First-principles data

Crystal, Symmetry, Functional, Result
LaAgAs, P63/mmc, PET-MAD-S 1.6 (machine-learned potential), formation energy -0.93 eV per atom
AlLaNiZn, "R3m, rhombohedral", r2SCAN+rVV10, "density of states within about 0.2 eV of the Fermi level 0.768 states/eV per atom; mean Fermi velocity 3.199 10⁵ m/s; Drude plasma energy (mean over directions) 3.924 eV; Drude plasma energy (in the basal plane) 4.302 eV; Drude plasma energy (along c) 3.030 eV; resistivity times mean free path, ρλ (mean over directions) 14.45 10⁻¹⁶ Ω m²"